Crystal & Symmetry & Functional & Remark & Volume [Å³/atom] \\
\hline
HgTl$_{2}$PbBr$_{4}$ & C2/m & PBEsol+D3(BJ) & doubtful: it relaxed to a cell whose proportions differ from the given one's by over 8% & 30.0 \\